First-principles data

Q: What does DFT-r2SCAN give for PtIrLu2 (space group Fm-3m)?
A: The E_f is -1.2 eV per atom.